* cubic Al3 Li1 [Pm-3m], vacant aluminum site (Va_Al): r2SCAN + dilute-defect thermodynamics with r2SCAN vibrations (remark: this method missed its lab check on diffusion in compounds) log10 ceq (per lattice site) at 400 °C, stoichiometric composition -7.0, log10 of the equilibrium defect concentration per lattice site at 400 °C with 0.2 at.% excess Al -7.0, log10 of the equilibrium defect concentration per lattice site at 400 °C with 0.2 at.% excess Li -7.0
* Al6Re [Cmcm], Re on Al's site, site of multiplicity 8 and symmetry ..m: RPBE + dilute-defect thermodynamics with r2SCAN vibrations (remark: not checked against measurements) log10 ceq (per lattice site) at 400 °C, stoichiometric composition -20.1, log10 of the equilibrium defect concentration per lattice site at 400 °C with 0.2 at.% excess Al -27.0, log10 of the equilibrium defect concentration per lattice site at 400 °C with 0.2 at.% excess Re -10.6
* RuSi [Pm-3m], interstitial Ru, Ru-Ru dumbbell on Ru's site, oriented about ⟨110⟩: r2SCAN + dilute-defect thermodynamics with r2SCAN vibrations (remark: not checked against measurements) log10 ceq (per lattice site) at 400 °C, stoichiometric composition -55.1, log10 of the equilibrium defect concentration per lattice site at 400 °C with 0.2 at.% excess Ru -54.6, log10 of the equilibrium defect concentration per lattice site at 400 °C with 0.2 at.% excess Si -55.5
* Zr4Al3 [P6/mmm], Al on Zr's site paired with interstitial Zr, lowest such form found: RPBE + dilute-defect thermodynamics with r2SCAN vibrations (remark: not checked against measurements) log10 ceq (per lattice site) at 400 °C, stoichiometric composition -28.1, log10 of the equilibrium defect concentration per lattice site at 400 °C with 0.2 at.% excess Al -24.1, log10 of the equilibrium defect concentration per lattice site at 400 °C with 0.2 at.% excess Zr -32.0